Calculated properties

bilayer of MoSSe (Se-Mo-S from the bottom) on MoSSe (S-Mo-Se from the bottom) in AbA AbA stacking, out-of-plane pressure of 1 GPa, stacking labeled bottom to top, anions in uppercase by r2SCAN+rVV10 (remark: not checked against measurements) → enthalpy relative to AbA BcB stacking 95.64 meV per unit cell, van der Waals gap (distance between facing atomic planes) 3.726 angstrom